DFT results

| compound | symmetry | case | functional | remark | result |
|---|---|---|---|---|---|
| α-cristobalite SiO2(101) with 4.9 single silanols per nm² | - | reaction O-SiH3* + NH3 → O-SiH2(NH2)* + H2 (co-reactant's ligand exchange; following O-H* + SiH3(NiPr2) → O-SiH3* + HNiPr2; the grafted Si is bonded to one O of the surface), 1.63 nm² cell | transition-state theory on rev-vdW-DF2//r2SCAN+rVV10 | r2SCAN+rVV10 missed its lab check on barriers; a higher saddle may lie on the way | log10(rate/s⁻¹) per free site from the gas at 1 Torr, 100 °C -6.4; log10(rate/s⁻¹) per free site from the gas at 1 Torr, 200 °C -5.0; log10(rate/s⁻¹) per free site from the gas at 1 Torr, 300 °C -4.1; log10(rate/s⁻¹) per free site from the gas at 1 Torr, 400 °C -3.5; log10 of the surface reaction rate constant in s⁻¹, starting from the adsorbed state, at 100 °C -5.0; log10 of the surface reaction rate constant in s⁻¹, starting from the adsorbed state, at 200 °C -1.9 |
| AlEt3 adsorbed on amorphous InGaZnO4 with 6.9 OH per nm² | - | non-dissociative adsorption, θ = 0.86 nm⁻² | rev-vdW-DF2//r2SCAN+rVV10 | not checked against measurements; one small patch, and a learned potential made the glass; counts from the monomer, though the vapour can be largely dimers; the surface is metastable, as it has a lower form; at best metastable, as a reacted form is lower in r2SCAN+rVV10 | ΔE_ads (negative means binding) -1.74 eV |
| monoclinic (P21/c) HfO2 with La on 6.25% of the cation sites and Nb on 6.25% of the cation sites | - | stress-free, one quasi-random Hf28La2Nb2O64 cell | r2SCAN+rVV10 | - | mean static relative permittivity at constant strain 19.3; smallest principal component of the clamped static dielectric tensor 15.5; median principal value of the static relative permittivity tensor, constant strain 20.4; largest principal static ε_r at constant strain 22.1 |
| trigonal tellurium | - | substitutional Br atom | HSE06 | an unsure finite-size correction; spin-orbit coupling matters here, and is left out; a charge may not be stable; this method missed its lab check | E(+1/0) - E_VBM 0.48 eV; E_CBM - E(+1/0) 0.24 eV; E(0/-1) - E_VBM 0.57 eV; E_CBM - E(0/-1) 0.16 eV |
| O + Ge system (two neutral atoms in free space) | - | most stable electronic state found, E = 0 for the dissociated atoms | scalar-relativistic LDA | not checked against measurements | energy relative to the separated atoms at R = 0.15 Å 8656.7 eV; energy relative to the separated atoms at R = 0.2 Å 4927.4 eV; energy relative to the separated atoms at R = 0.25 Å 3115.2 eV; energy relative to the separated atoms at R = 0.3 Å 2105.1 eV; energy relative to the separated atoms at R = 0.35 Å 1425.0 eV; energy relative to the separated atoms at R = 0.4 Å 983.2 eV |
| tantalum trialuminide (Al3Ta) | I4/mmm, tetragonal | tetragonal D0_22, Al excess of 0.2 at.% | PBEsol + dilute-defect thermodynamics | the same calculation in r2SCAN missed its lab check on diffusion in compounds | E_a,eff for V_Al-mediated diffusion along [001] at 300 °C (formation + migration) 3.29 eV; effective activation energy for diffusion along c via the Al antisite-vacancy pair at 300 °C (formation + migration) 5.70 eV; effective activation energy for diffusion along c via the Ta antisite-vacancy pair at 300 °C (formation + migration) 6.55 eV; effective diffusion activation energy, interstitial Al, c direction, 300 °C, including formation and migration contributions 5.33 eV; effective diffusion activation energy, interstitial Ta, c direction, 300 °C, including formation and migration contributions 8.83 eV |
| the reaction CH2CHCH2* → CH2CHCH* + H* on Al/Co-terminated CoAl(110) | - | - | rev-vdW-DF2 | - | C-H separation at the saddle point for the dissociating bond 1.72 angstrom; abs(ν_imag) at the TS, rigid slab 727 cm^-1; total net Bader charge of the adsorbed species in the TS geometry -0.85 e; ZPVE correction to the forward barrier height -0.16 eV |
| a-Ta2O5 slab with 4.7 surface OH per nm² | - | reaction C5H7O2* + H* → Hacac at a full inhibitor layer of acetylacetone (enol) (bound by Hacac + OH* → C5H7O2* + H2O; 3.1 per nm²), lateral cell area: 1.27 nm² | transition-state theory on ωB97M-V//r2SCAN+rVV10 | r2SCAN+rVV10 missed its lab check on layers' densities and losses; a higher saddle may lie on the way; one patch of a glass that a learned potential made; other bonds change too; the slab has a lower form | forward activation energy from the Arrhenius equation at 250 °C 1.33 eV; log10 of the forward rate constant in s⁻¹ at 250 °C 0.5; log10 k_r (reverse reaction, k_r in s⁻¹) at 250 °C 12.8 |